Calculated properties

Task: estimate the HSE06 result for a neutral vacant magnesium site (Va_{Mg}) (5-fold site) in Mg₂CuTeO₆ [P1] (30-atom cell) (remark: doubtful).
Answer: theoretical widest gap near the Fermi level 1.681 eV

Q: What does HSE06@PBE give for Ta2O5 [Cmmm]?
A: The theoretical widest gap near the Fermi level is 3.986 eV and the theoretical gap between filled and empty levels is 3.986 eV.
Experiment gives Ta2O5 (phase not stated) a band gap of 4.0 eV (approximate).

Q: What does r2SCAN+D3(BJ) give for Cd₂SnBr₆ [C2/m]?
A: The theoretical widest gap near the Fermi level is 2.559 eV and the theoretical gap between filled and empty levels is 2.559 eV.

Task: estimate the PBEsol result for germanium at the tellurium position (Ge_{Te}) in copper aluminum telluride [I4̄2d] (1 in 16).
Answer: theoretical widest gap near the Fermi level 0.884 eV and theoretical gap between filled and empty levels 0.000 eV
Measurements on undoped CuAlTe2 (chalcopyrite, I-42d) find a band gap of 2.06 eV (300 K).

Task: estimate the PBEsol result for Rh substituting for Pt in Fr2PtH2 [I4/mmm] (1 in 5) (remark: doubtful).
Answer: theoretical widest gap near the Fermi level 0.590 eV

Task: estimate the r2SCAN+D3(BJ)-ATM+SOC result for bismuth at the tellurium position (Bi_{Te}) in Ca₂TeF₂ [I4/mmm] (1 in 5).
Answer: theoretical widest gap near the Fermi level 1.444 eV and theoretical gap between filled and empty levels 0.000 eV

Q: What does LDA (VWN) give for potassium tantalum oxide [Pm3̄m]?
A: The theoretical widest gap near the Fermi level is 2.078 eV and the theoretical gap between filled and empty levels is 2.078 eV.
When it is measured, the band gap is 3.5 eV (perovskite).

Task: estimate the HSE06 result for trigonal Fe₃B₇O₁₃Cl boracite (remark: doubtful).
Answer: theoretical widest gap near the Fermi level 3.987 eV

Task: estimate the HISS result for a neutral vacant zinc site (Va_{Zn}) in Rb₂Zn₂OS₂ [C2/m] (28-atom cell).
Answer: theoretical widest gap near the Fermi level 1.910 eV, theoretical gap between filled and empty levels 0.796 eV, net spin moment of the cell 2 μB and largest spin moment on one atom 0.806 μB

Task: estimate the HSE06 result for neutral antisite gallium on the arsenic sublattice (Ga_{As}) in GaAl₃P₃As [Amm2] (32-atom cell) (remark: doubtful: the moment doesn't fit the electron count, so bands are partly filled on this k-mesh).
Answer: theoretical widest gap near the Fermi level 0.533 eV, theoretical gap between filled and empty levels 0.000 eV, net spin moment of the cell 1 μB and largest spin moment on one atom 0.194 μB

Task: estimate the HSE06 result for Hg substituting for Ag in AgGa3As2Se2 [P-4m2] (1 in 4).
Answer: theoretical widest gap near the Fermi level 0.676 eV and theoretical gap between filled and empty levels 0.000 eV

Task: estimate the LDA result for a neutral vacant arsenic site (Va_{As}) (site 3 of 3) in Al₆As₅Sb [R3] (48-atom cell).
Answer: theoretical widest gap near the Fermi level 1.093 eV and theoretical gap between filled and empty levels 0.000 eV

Q: What does LDA give for selenium at the sulfur position (Se_{S}) in AgHS [Ama2] (1 in 8)?
A: The theoretical widest gap near the Fermi level is 0.625 eV and the theoretical gap between filled and empty levels is 0.625 eV.

Q: What does revM11 give for Ga4PAs2Sb [P-4m2]?
A: The theoretical widest gap near the Fermi level is 5.229 eV and the theoretical gap between filled and empty levels is 5.229 eV.

Q: What does r2SCAN+rVV10 give for SrAgCrSe₃ [P2₁/m]?
A: The theoretical widest gap near the Fermi level is 0.423 eV and the theoretical gap between filled and empty levels is 0.423 eV.

Task: estimate the r²SCAN result for a neutral vacant cesium site (Va_{Cs}) in Cs₂TiSb₂ [Ibam] (30-atom cell).
Answer: theoretical widest gap near the Fermi level 0.354 eV and theoretical gap between filled and empty levels 0.000 eV

Task: estimate the r2SCANh result for SnGe₄Si [Cm].
Answer: theoretical widest gap near the Fermi level 0.767 eV and theoretical gap between filled and empty levels 0.767 eV

Task: estimate the HSE06 result for Ba₂CuWO₆ [I4/mmm] (remark: doubtful: a hybrid seldom loses a moment, so this one has probably kept a false state from its start).
Answer: theoretical widest gap near the Fermi level 2.038 eV, theoretical gap between filled and empty levels 0.000 eV and largest spin moment on one atom 0.000 μB

Task: estimate the HSE06 result for lead at the tin position (Pb_{Sn}) in BCTSe [Ama2] (1 in 4) (remark: doubtful).
Answer: theoretical widest gap near the Fermi level 1.229 eV
Experiment gives undoped BaCu2SnSe4 (orthorhombic, Ama2) a band gap of 1.72 eV.

Task: estimate the HISS result for SrCa5Te6 [C2/m].
Answer: theoretical widest gap near the Fermi level 2.688 eV and theoretical gap between filled and empty levels 2.688 eV

Q: What does HISS give for cobalt at the aluminum position (Co_{Al}) in 3R-copper(I) aluminate (1 in 16)?
A: The theoretical widest gap near the Fermi level is 3.701 eV and the theoretical gap between filled and empty levels is 3.701 eV.

Task: estimate the CAM-B3LYP result for germanium at the niobium position (Ge_{Nb}) in tetragonal perovskite potassium niobium oxide (1 in 8) (remark: doubtful: the k-mesh, or the interpolation on it, may be too coarse).
Answer: theoretical widest gap near the Fermi level 4.011 eV

Q: What does AM05 give for Y substituting for Sc (site 4 of 4) in Sc4GaAl3N8 [Cm] (1 in 8)?
A: The theoretical widest gap near the Fermi level is 2.571 eV and the theoretical gap between filled and empty levels is 2.571 eV.

Q: What does LC-ωPBE give for hexagonal-diamond germanium (remark: doubtful)?
A: The theoretical widest gap near the Fermi level is 4.397 eV and the theoretical gap between filled and empty levels is 4.397 eV.